DFT results

CHF3 adsorbed on silanol-terminated α-cristobalite SiO2(101), 4.9 single (non-geminal) silanols per nm², molecular adsorption, coverage 0.61 nm⁻²
functional: r²SCAN+rVV10
shortest O-H···F hydrogen bond length, from surface H to acceptor F: 2.15 angstrom
largest adsorption-induced change in C-F bond length: 0.013 angstrom
largest adsorption-induced change in C-H bond length: -0.003 angstrom

HF on an amorphous Al2O3 film surface with [OH] = 7.2 nm⁻², molecular adsorption, coverage 0.90 nm⁻²
functional: r²SCAN+rVV10
remark: one small patch, and a learned potential made the glass; the surface is metastable, as it has a lower form; at best metastable, as a reacted form is lower in r2SCAN+rVV10
shortest H-bond distance r(H···O), adsorbate F-H donor: 1.33 angstrom
largest adsorption-induced change in F-H bond length: 0.129 angstrom

Zr(NMe2)4 adsorbed on β-Si3N4(0001) with 6.0 NH2 and 6.0 NH per nm², molecular adsorption, coverage 0.67 nm⁻²
functional: r²SCAN+rVV10
N-H(surf)···N hydrogen bond length (shortest, H···N): 2.29 angstrom
largest adsorption-induced change in Zr-N bond length: 0.016 angstrom